Calculated properties

When the displacement of one H2O from [Co(H2O)6]²⁺(aq) by CHN4⁻(aq) to form [Co(CHN4)(H2O)5]⁺(aq) (ligand, in any protonation state: tetrazolate) is calculated with ωB97M-V/SMD//B3LYP-D4 with no outer waters (remark: this method missed its lab check; the method's mean absolute error on like measurements is 8.1 log units), the log10 of the complex formation constant at 25 °C is 5.7 and the ΔrG° at 25 °C is -32.4 kJ/mol. When interstitial W in CaF2 [Fm-3m] is calculated with G0W0 from r²SCAN + r²SCAN relaxation energies (remark: a lower state may be missing; spin-orbit coupling matters here, and is left out; less sure for a partly filled d or f shell; an unsure finite-size correction; the host's gap may be too narrow; not converged with the cell's size; not checked against measurements), the triple donor level (+3/+2) above Ev is 6.12 eV and the double donor level (+2/+1) above Ev is 8.54 eV. We ran LAK on r²SCAN geometries on an O atom (bonded to 3 In; 3.61 Å from the defect) at an O vacancy (charge +2; the missing O was bonded to 2 In and 1 Ga; nearest metals Ga at 2.4 Å, In at 2.5 Å, In at 2.5 Å, Ga at 3.0 Å and Zn at 3.1 Å) in amorphous InGaZnO4 (remark: such values missed their lab check; a learned potential made the glass) and found that its electric quadrupole coupling constant C_Q of the O-17 nucleus is 4.79 MHz. We ran PBEsol on pseudomorphic Ag on Rh(100) (remark: the same calculation in r2SCAN+rVV10 missed its lab check on wetting) and found that its energy cost per film atom of growing monolayer 1 from strain-free bulk metal (negative when wetting is favoured) is -0.42 eV, its film growth energy per atom for monolayer 2, referenced to the relaxed bulk metal is 0.04 eV, its film growth energy per atom for monolayer 3, referenced to the relaxed bulk metal is 0.07 eV, its difference in surface energy between the 1 ML-covered and clean substrate, film atoms referenced to the bulk metal is -0.94 J/m^2, its mean adatom binding energy in the first ML, gas-phase atom reference (positive = bound) is 3.51 eV and its ΔE_bury per atom (first ML beneath one substrate layer) is 1.15 eV. When a free-standing 2.98 nm thick (0001) film of hexagonal WC [P-6m2] (21 atomic layers, W-terminated on both sides, T = 300 K, transport along [11-20], projected onto atomic spheres) is calculated with r²SCAN, the relative surface-state contribution to the ballistic conductance (states with over 75% weight within 5 Å of the surface) is 35 %. We ran transition-state theory on ωB97M-V//r²SCAN+rVV10 on the reaction tBuCOOH → C5H10O2(CH3)* (in which the surface's Si-C bond parts, with what it took from the surface in brackets; tBuCOOH = pivalic acid) on methylated amorphous SiO2 with 2.8 × 10¹⁴ Si-CH3/cm² and 1.4 × 10¹⁴ OH/cm² (SiOCH model) (at a gas pressure of 10 Pa, in a 1.45 nm² simulation cell) (remark: r2SCAN+rVV10 missed its lab check on sticking probabilities; one patch of a glass that a learned potential made; the slab may have a lower form; with estimated vibrations) and found that its log10 k_fwd (k_fwd in s⁻¹, adsorbed reactant) at 250 °C is -20.1. We ran PBEsol on anatase TiO2 with 1 V for Ti and 1 N for O in 8 formula units (lowest arrangement found, stress-free, space group Cm, the ideal anatase cell's axes a ≤ b) (remark: not checked against measurements; includes local shifts around the defects) and found that its average Ti polar off-centering along a is 0.000 Å, its polar displacement parallel to b averaged over titanium sites is 0.001 Å, its average Ti polar off-centering along c is 0.004 Å and its polarization estimated from nominal ionic charges is 8.7 μC/cm². We ran rev-vdW-DF2 on the reaction Co(iPr-dad)2(g) + 2 SiH3N(CH3)2(g) → CoSi2(s) + 2 HN(CH3)2(g) + 10/3 CH3CCH(g) + 2 CH3CN(g) + C2H4(g) + 19/3 H2(g) + N2(g) (iPr-dad: 1,4-diisopropyl-1,4-diazabutadiene) (remark: this method missed its lab check, putting depositions too far uphill) and found that its ΔE_elec of reaction is 9.69 eV, its reaction free energy ΔG(T = 200 °C, pi = 1 bar for each gas) is -0.75 eV, its reaction free energy ΔG(T = 300 °C, pi = 1 bar for each gas) is -2.62 eV and its reaction free energy ΔG(T = 400 °C, pi = 1 bar for each gas) is -4.48 eV. When a Ge dangling bond (backed by three Ge) near the interface of SiO2 on Ge(001) (0.7 Å into the Ge from interface 1, total charge +1, reaction: Ge-H + H on an anion → bare Ge + H2) is calculated with HISS (remark: one path at one site in one model; the reactants have a lower arrangement; not checked against measurements), the energy barrier from the initial state to the transition state is 0.78 eV and the energy change of the reaction (products minus reactants) is 0.39 eV. We ran LAK on r²SCAN geometries on an O atom (bonded to 2 In and 2 Zn; 3.98 Å from the defect) at interstitial H (charge -1; as H on metal; nearest metals In at 1.9 Å, In at 1.9 Å, In at 3.1 Å, Zn at 3.1 Å and Zn at 3.2 Å) in amorphous In-Zn oxide (In:Zn = 1:2) (remark: such values missed their lab check; a learned potential made the glass; usually not the lowest form at this charge) and found that its electric quadrupole coupling constant C_Q of the O-17 nucleus is 1.45 MHz. When Cl at the coincidence interface of Mo(110) with Ti(0001) (most stable site, one solute atom per 1.05 nm², matched at 15:14 surface cells, rotated by 0.4°, Ti strained by 1.4% and -0.6%) is calculated with r²SCAN (remark: an idealized interface, with no sites tried inside the Ti; the partner has distorted; a lower, rearranged form isn't counted), the solute-to-nearest-Ti distance for the Cl solute is 2.41 Å, the solute-to-nearest-Mo distance for the Cl solute is 2.48 Å, the magnetic moment of the Cl solute (Hirshfeld) is 0.00 μ_B and the Voronoi volume VV of solute Cl is 16.1 Å3. We ran transition-state theory on ωB97M-V//r²SCAN+rVV10 on the reaction O-H* + Ru(EtCp)(dmpd) → O-Ru(dmpd)* + EtCpH (Ru(EtCp)(dmpd) = (2,4-dimethylpentadienyl)(ethylcyclopentadienyl)ruthenium) on amorphous Ta2O5 with 4.7 OH per nm² (1.27 nm² cell, gas at 10 Pa) (remark: r2SCAN+rVV10 missed its lab check on sticking probabilities; one patch of a glass that a learned potential made; the product can fall back, so it assumes a further step that takes 1 s; the saddle may be that of another motion; the slab has a lower form; with estimated vibrations) and found that its log10 of net reaction events per site per second at 150 °C, disregarding competing reactions is -10.2, its log10 of net reaction events per site per second at 250 °C, disregarding competing reactions is -8.9, its log10 of net reaction events per site per second at 350 °C, disregarding competing reactions is -9.6 and its log10 of net reaction events per site per second at 450 °C, disregarding competing reactions is -9.4. When a pair made of Zr-site Si and O-site N in baddeleyite (ZrO2) (charge +3, on the O site with 3 Zr at 2.05 to 2.16 Å, atom: Si with 4 O at 1.71 to 1.80 Å and 1 N at 1.82 Å, part of the defect) is calculated with r²SCAN ΔSCF (remark: such values missed their lab check; the frozen core may make Si's shifts 10 to 20% too large), the Si 2p core-level binding energy shift relative to substitutional Si on the Zr site in charge state 0 is 0.60 eV, the initial-state component of the Si 2p XPS chemical shift, referenced to silicon substituting for zirconium in the 0 charge state is 0.81 eV and the final-state contribution to the Si 2p core-level shift relative to Si on the Zr site in charge state 0 is -0.21 eV. We ran ωB97X-D3(BJ) on the transition state of the gas-phase protolysis NiCp2 + HCl → NiCpCl + CpH (reaction path with spin multiplicity 3) and found that its length of the forming H–C bond is 1.58 Å and its Mayer bond order of the developing hydrogen–carbon bond is 0.26. When the gas-phase dissociative electron attachment e⁻ + LaCl2(NMe2) → LaCl2 + NMe2⁻ is calculated with CCSD(T)//ωB97X-D3(BJ) (remark: not checked against measurements), the 0 K thermochemical limit for the reaction is 3.30 eV. We ran RPBE//rev-vdW-DF2 on cubic CoP3 [Im-3] (remark: not checked against measurements) and found that its ΔfH at T = 298 K, harmonic, referenced to Co(s) + black P is -0.492 eV/atom. When an isolated pair of neutral Rb and I atoms (lowest electronic state found, relative to the separate atoms) is calculated with scalar-relativistic CCSD(T) (remark: not checked against measurements), the interaction potential at an internuclear distance of 0.4 Å is 5398.8 eV, the interaction potential at an internuclear distance of 0.45 Å is 3841.1 eV, the interaction potential at an internuclear distance of 0.5 Å is 2833.2 eV, the interaction potential at an internuclear distance of 0.6 Å is 1653.4 eV, the interaction potential at an internuclear distance of 0.7 Å is 997.0 eV and the interaction potential at an internuclear distance of 0.8 Å is 607.8 eV. We ran RPBE//r²SCAN+rVV10 on the etch step (*Si)2(*SiI)SiI → the surface without it + SiI2(g) (SiI2 leaving, with its neighbour's I; once the site has reacted with 1 I2) on bare Si(100), with buckled dimers (p(2×2)) (1.18 nm² cell) (remark: r2SCAN+rVV10 missed its lab check on desorption; for the first to leave a perfect terrace) and found that its reaction energy to the separated products is 4.31 eV and its energy change on desorption of the gaseous product is 1.94 eV. We ran LC-ωPBE-D3(BJ)/SMD//B3LYP-D4 on H2O2-mediated cleavage of the Zr–N bond in aqueous solution (O–O bond preserved, oxidised zirconium nitride surface modelled as a Zr(OH)3-NHZr(OH)3 cluster) (plus 3 explicit H2O, etchant conc. 1 M, route beginning with attachment of the incoming group to the metal) (remark: this method missed its lab check; no saddle was found, so a constrained structure stands in for it; includes the metal's uptake of water; the metal may hold too few waters; forms with a further bridge, which can be much lower, were left out) and found that its free energy of the Zr–O bond-forming transition state TS1 relative to the isolated reactants at 25 °C is -107.4 kJ/mol and its free energy of the Zr–N bond-breaking transition state TS4 relative to the isolated reactants at 25 °C is -99.8 kJ/mol. We ran PBE0-D3(BJ)/SMD//B3LYP-D4 on the aqueous cleavage of the Si-O bond of SiH(OH)2-OSiH3 (a cluster model of hydrogen silsesquioxane) by HF (3 further explicit waters, etchant at 1 mol/L, associative path) (remark: this method missed its lab check) and found that its Gibbs free energy of the reactant complex relative to the separated reactants at 25 °C is 10.9 kJ/mol, its first transition-state free energy with respect to infinitely separated reactants (silicon–fluorine bond formation and hydrogen transfer, 25 °C) is 55.6 kJ/mol, its Gibbs energy change from the separated reactants to the first intermediate (adduct) at 25 °C is 38.8 kJ/mol, its free energy of intermediate 2 (an adduct) with respect to the isolated reactants at 25 °C is 37.1 kJ/mol and its ΔGPC relative to isolated reactants (T = 25 °C) is 10.1 kJ/mol. We ran r²SCAN+rVV10 on the short-circuited TiN(111)/Pca2_1-HfO2(001)/TiN(111) heterostructure with each electrode terminated by its Ti plane (slab spanning 8 cation planes, NaCl-structure TiN constrained to the film's in-plane lattice, one domain, abrupt interfaces, P referenced to cubic fluorite and directed away from the interface where plane numbering starts) (remark: not checked against measurements) and found that its LDOS at EF (cation plane 7) is 0.019 per eV per cation and its LDOS at EF (cation plane 8) is 0.29 per eV per cation. When tetragonal Pt2Si [I4/mmm] is calculated with r²SCAN + defect scattering theory (remark: not checked against measurements; this defect holds the excess only below a site fraction of about 1e-02 at 400 °C; spin-orbit coupling would change it), the dilute-limit residual resistivity increase per at.% of excess Si, off-stoichiometry accommodated by vacancies on the Pt sublattice is 20.3 micro-ohm cm. We ran scalar-relativistic PBE0 on the Cs–Lu pair (neutral atoms, isolated) (lowest electronic state found, relative to the separated-atom limit) (remark: not checked against measurements) and found that its interaction potential at an internuclear distance of 0.9 Å is 467.6 eV, its interaction potential at an internuclear distance of 1 Å is 302.9 eV, its interaction potential at an internuclear distance of 1.1 Å is 200.7 eV, its interaction potential at an internuclear distance of 1.2 Å is 135.8 eV, its interaction potential at an internuclear distance of 1.3 Å is 93.90 eV and its interaction potential at an internuclear distance of 1.4 Å is 65.21 eV. When SiH2I* on Mo(321) is calculated with r²SCAN+rVV10//rev-vdW-DF2 (remark: the same calculation in rev-vdW-DF2 missed its lab check; some starts fell apart, so it may be short-lived), the formation energy w.r.t. SiH4(g) + HI(g) + H2(g) is -3.07 eV. When Zr_Al at the 180° (11-20) domain wall in wurtzite AlN (armchair IDB with a defect of charge +1 per 107 Å² of wall, coherent flat-wall migration) is calculated with LDA on r²SCAN+rVV10 geometries (remark: not checked against measurements; uncorrected for its images' field, which can attract the wall), the activation energy for the domain wall to step through the defect (easier direction) is 1.647 eV, the ΔE‡ of the domain-wall step through the defect, harder direction is 1.647 eV, the maximum cumulative energy rise as the domain wall passes the defect, easier direction is 2.027 eV and the highest overall energy barrier for domain-wall motion past the defect in the harder direction is 2.027 eV. We ran rev-vdW-DF2 on a 3-layer stack of GaS in AbbA BccB CbbC stacking (stacking notation starts at the bottom, capitals mark anions) (remark: not checked against measurements) and found that its in-plane lattice parameter a constrained to the monolayer value is 3.600 Å, its interlayer E_bind (per interface) is 15.81 meV Å⁻², its change in electrostatic potential from the bottom vacuum to the top vacuum is -16.7 mV and its OOP 2D polarization (positive when pointing up) is -0.148 pC/m. When rupture of the silicon–carbon bond of the low-k organosilicate model compound Si(OH)3-CH3 by the combined action of HF and H3O⁺ in an aqueous medium (explicit solvation by 3 extra waters, 1 molar etchant in preassociated form, associative channel) is calculated with PBE0-D3(BJ)/SMD//B3LYP-D4 (remark: this method missed its lab check), the ΔG‡ at 25 °C (maximum rise in G from the reactants or any prior minimum) is 154.7 kJ/mol and the log10(k_Eyring/s⁻¹) per bond at 25 °C with 1 mol/L pre-associated etchant is -14.3. When tetragonal Ag2Y [I4/mmm] (geometry optimized at the r²SCAN level) is calculated with HSE06, the ballistic conductance per unit area across the (001) plane is 0.411 ×10¹⁵ S/m², the ballistic conductance per unit area across the (100) plane is 0.433 ×10¹⁵ S/m², the ballistic conductance per unit area across the (110) plane is 0.461 ×10¹⁵ S/m², the ballistic conductance per unit area across the (101) plane is 0.440 ×10¹⁵ S/m² and the ballistic conductance per unit area across the (111) plane is 0.458 ×10¹⁵ S/m². We ran transition-state theory on RPBE with PBEsol's prefactor on a single Co adatom on Cu(100) with Mn in a quarter of its top layer (remark: not checked against measurements; the added element's arrangement is assumed) and found that its hopping rate per path in the easiest direction at 25 °C is 160 s⁻¹, its hopping rate per path in the easiest direction at 100 °C is 20000 s⁻¹, its hopping rate per path in the easiest direction at 250 °C is 5e+06 s⁻¹ and its hopping rate per path in the easiest direction at 400 °C is 1.1e+08 s⁻¹. When the reaction O-H* + Hf(MeCp)2Me(OMe) → O-Hf(MeCp)Me(OMe)* + MeCpH (first ligand exchange) on hydroxylated (-111) surface of monoclinic HfO2, bearing 2.3 terminal and 2.3 bridging OH groups per square nanometre (cell cross-section 1.31 nm² parallel to the surface) is calculated with ωB97M-V//r²SCAN+rVV10 (remark: not checked against measurements), the E_ads before reaction (negative = bound) is -1.68 eV, the overall reaction energy, from separated reactants to separated products is -1.75 eV, the reaction energy at the most stable site found, from separated reactants to separated products is -2.29 eV, the pre-desorption reaction energy, from separated reactants to adsorbed products is -2.33 eV and the ΔE_des of the gaseous product is 0.58 eV. We ran PBEsol on a TaN(001)/a-SiO2/TaN(001) MIM stack with an additional O areal density of 4.0 nm⁻² (remark: one small model of the interface) and found that its excess Bader electrons on the electrode per unit interface area is -4.63 per nm². When the reaction Ti(cyclo[CCHCHCHCH])* → Ti* + cyclo[CCHCHCHCH]* on Si-terminated C54-TiSi2(111) is calculated with rev-vdW-DF2 (remark: this method missed its lab check), the activation energy from the adsorbed reactant is 2.37 eV.